Relaxed structures from a DFT study of the recoil ejection of H2O from the surface of fluorinated monoclinic HfO2(001), with 7.6 bridging F per nm², then modified (added HF: 5.7 per nm²)

They can include metastable forms, forms that only their symmetry keeps from distorting, and reference structures, such as a clean host or a free molecule. Many lattices were held, and may come from another functional. Learned potentials proposed many of the starting structures, and made any amorphous part.

A slab (22 F, 6 H, 32 Hf and 56 O atoms), relaxed in r2SCAN with the first 28 atoms held:
116
Lattice="10.179 0 0 0 10.3684 0 0 0 25.2" pbc="T T F"
F 4.031 1.17 2
F 9.121 1.17 2
F 4.032 6.354 2
F 9.121 6.354 2
O 4.256 3.743 2.235
O 9.346 3.743 2.235
O 4.256 8.927 2.235
O 9.346 8.927 2.235
F 1.398 0.967 2.609
F 6.487 0.967 2.609
F 1.398 6.151 2.609
F 6.488 6.151 2.609
Hf 3.034 4.912 3.149
Hf 8.123 4.912 3.149
Hf 3.034 10.096 3.149
Hf 8.123 10.096 3.149
Hf 0.001 2.387 3.374
Hf 5.09 2.387 3.374
Hf 0 7.572 3.374
Hf 5.09 7.572 3.374
O 1.676 3.53 3.748
O 6.765 3.53 3.748
O 1.676 8.714 3.748
O 6.765 8.714 3.748
O 3.606 1.24 4.465
O 8.695 1.24 4.466
O 3.606 6.424 4.466
O 8.695 6.424 4.465
O 4.038 3.897 4.751
O 9.127 3.897 4.751
O 4.037 9.076 4.753
O 9.126 9.076 4.753
O 0.835 1.628 5.281
O 5.924 1.628 5.281
O 0.831 6.814 5.288
O 5.921 6.814 5.288
Hf 2.459 2.786 5.647
Hf 7.549 2.786 5.647
Hf 2.461 7.963 5.652
Hf 7.551 7.963 5.652
Hf 4.72 0.21 6.104
Hf 9.809 0.21 6.104
Hf 4.711 5.399 6.112
Hf 9.8 5.399 6.112
O 1.303 4.269 6.398
O 6.392 4.269 6.398
O 1.307 9.444 6.399
O 6.396 9.444 6.399
O 3.127 1.323 7.062
O 8.216 1.323 7.062
O 3.13 6.507 7.069
O 8.22 6.507 7.069
O 3.621 3.831 7.29
O 8.71 3.831 7.29
O 3.62 9.02 7.306
O 8.71 9.02 7.306
O 0.345 0.853 7.967
O 5.434 0.853 7.967
O 0.352 6.051 7.998
O 5.442 6.051 7.998
Hf 2.064 4.925 8.272
Hf 7.154 4.925 8.272
Hf 2.077 10.155 8.262
Hf 7.167 10.155 8.262
Hf 4.262 2.377 8.691
Hf 9.352 2.377 8.691
Hf 4.275 7.578 8.7
Hf 9.364 7.578 8.7
O 0.939 3.353 8.927
O 6.029 3.353 8.927
O 0.905 8.647 8.986
O 5.994 8.647 8.986
O 2.687 1.285 9.698
O 7.777 1.285 9.698
O 2.687 6.472 9.681
O 7.776 6.472 9.681
O 3.225 3.966 9.841
O 8.315 3.966 9.841
O 3.206 9.149 9.876
O 8.295 9.149 9.875
O 4.997 1.694 10.592
O 10.087 1.694 10.592
O 4.976 6.99 10.629
O 10.066 6.99 10.629
Hf 1.676 7.953 10.827
Hf 6.766 7.953 10.827
Hf 1.606 2.775 10.901
Hf 6.695 2.775 10.901
F 0.666 4.597 11.011
F 5.756 4.596 11.011
Hf 3.855 5.415 11.295
Hf 8.945 5.415 11.296
Hf 3.811 0.237 11.36
Hf 8.901 0.237 11.36
F 0.418 9.447 11.485
F 5.507 9.447 11.485
F 2.184 1.189 12.109
F 7.273 1.189 12.109
F 2.979 3.715 12.209
F 8.069 3.715 12.209
O 2.318 6.485 12.184
O 7.407 6.485 12.184
F 2.77 9.007 12.298
F 7.86 9.007 12.298
O 0.637 2.964 12.93
O 5.727 2.964 12.93
F 4.453 0.71 13.14
F 9.542 0.71 13.14
F 4.623 5.508 13.1
F 9.712 5.507 13.1
H 2.358 6.614 13.141
H 7.447 6.614 13.141
H 0.119 2.187 13.238
H 5.208 2.187 13.238
H 0.23 3.797 13.234
H 5.32 3.797 13.234
